Computed values

* Ge5O(AsO4)6 (R-3), (11-20) surface: HSE06, as a correction to r2SCAN+rVV10 ionisation energy by HSE06 11.38 eV
* As8Sn2Sr4Th3 (R-3m): r2SCAN+rVV10, for its lowest face surface energy 0.37 J/m², ionisation energy of the face 4.78 eV